Calculated properties

[WC] cubic Cs2AgRhCl6 (space group Fm-3m, cubic) (remark: doubtful: it includes the strain energy of another functional's geometry): formation energy per atom = -1.21 eV atom⁻¹